compound, case, theory, remark, "E_⊥ in the film (normal to the film plane, negative if opposing P) [MV/cm]"
"short-circuited Ir/PbZr0.5Ti0.5O3/Ir heterostructure (tetragonal P4mm film, all layers (001)-oriented)", "16 cation planes thick, ending in (Zr,Ti)O2 below and PbO above, ordered alloy, fcc Ir strained to fit the film, abrupt single-domain model, polarized away from the top interface", TASK on r2SCAN+rVV10 geometries, "not checked against measurements; a band edge is near the Fermi level in r2SCAN+rVV10, so carriers may spill into the film", -4.4
a shorted capacitor of polar (Pca21) HfO2 (001) between Re(0001) electrodes, "8 cation planes thick, hcp Re strained to fit the film, abrupt single-domain model, polarization counted from cubic fluorite", TASK on r2SCAN+rVV10 geometries, not checked against measurements; the electrode is strained by up to 5.3%, 8.3
short-circuited W(110)/HfO2(001)/W(110) capacitor with a polar Pca2_1 film, "8 cation planes thick, bcc W strained to fit the film, abrupt single-domain model, polarization counted from cubic fluorite, with 1 O removed for each outermost cation at its top interface, polarized away from the top interface", RPBE on r2SCAN+rVV10 geometries, not checked against measurements, 3.6
short-circuited CoAl(001)/wz-Zn0.67Mg0.33O(0001)/CoAl(001) heterostructure with each electrode terminated by its Al plane, "thickness 8 cation planes, zigzag-chain ordered alloy (minority cation), CsCl-type CoAl electrodes strained to the film's lattice, monodomain", LDA on r2SCAN+rVV10 geometries, "not checked against measurements; an interface reacted; sensitive to the k-mesh; carriers spilled into the film in r2SCAN+rVV10, so barriers and fields reflect a pinned band edge, not the interface", -1.2
a shorted capacitor of polar (Pca21) HfO2 (001) between IrAl(110) electrodes, "8 cation planes thick, CsCl-type IrAl strained to fit the film, abrupt single-domain model, polarization counted from cubic fluorite", TASK on r2SCAN+rVV10 geometries, not checked against measurements; sensitive to the k-mesh, 1.5
"short-circuited Cu/PbZr0.5Ti0.5O3/Cu heterostructure (tetragonal P4mm film, all layers (001)-oriented)", "16 cation planes thick, ending in (Zr,Ti)O2 below and PbO above, ordered alloy, fcc Cu strained to fit the film, single domain, polarized away from the top interface", LDA on r2SCAN+rVV10 geometries, not checked against measurements; an interface reacted; a band edge may be pinned at the Fermi level, -2.1
a shorted capacitor of wurtzite Al0.67Sc0.33N (0001) between Ru(0001) electrodes, "8 cation planes thick, ordered alloy with zigzag chains of the rarer cation, hcp Ru strained to fit the film, abrupt single-domain model, with 1 N added for each outermost cation at its top interface, polarized toward the top interface", PBEsol on r2SCAN+rVV10 geometries, not checked against measurements, 2.4
shorted capacitor of polar (Pca21) Hf0.5Zr0.5O2 (001) on Ti-ended TiN(111) and under Al(111), "8 cation planes thick, ordered alloy, rock-salt TiN and fcc Al strained to fit the film, abrupt single-domain model, polarization counted from cubic fluorite, polarized toward the top interface", PBEsol on r2SCAN+rVV10 geometries, not checked against measurements; the top electrode is strained by up to 6.9%; an electrode reconstructed, 3.8
a shorted capacitor of polar (Pca21) ZrO2 (001) between C-ended TaC(111) electrodes, "8 cation planes thick, rock-salt TaC strained to fit the film, abrupt single-domain model, polarization counted from cubic fluorite", LDA on r2SCAN+rVV10 geometries, not checked against measurements; an electrode reconstructed, 2.0
(001)-oriented polar orthorhombic Hf0.5Zr0.5O2 (space group Pca2_1) between short-circuited oxygen-terminated IrO2(100) electrodes, "8 cation planes thick, ordered alloy, rutile IrO2 strained to fit the film, abrupt single-domain model, polarization counted from cubic fluorite, with 1/2 O removed for each outermost cation at its top interface, polarized away from the top interface", r2SCAN+rVV10, not checked against measurements, -5.4
shorted capacitor of polar (Pca21) Hf0.5Zr0.5O2 (001) on Ti-ended TiN(111) and under Ta(110), "8 cation planes thick, ordered alloy, rock-salt TiN and bcc Ta strained to fit the film, abrupt single-domain model, polarization counted from cubic fluorite, polarized toward the top interface", PBEsol on r2SCAN+rVV10 geometries, not checked against measurements, 3.7
wurtzite Al0.67Sc0.33N(0001) film sandwiched between two Mo(110) electrodes under short-circuit boundary conditions, "8 cation planes thick, ordered alloy with zigzag chains of the rarer cation, bcc Mo strained to fit the film, abrupt single-domain model, with 1 N removed and 1 O added for each outermost cation at its top interface, polarized toward the top interface", PBEsol on r2SCAN+rVV10 geometries, not checked against measurements, 0.1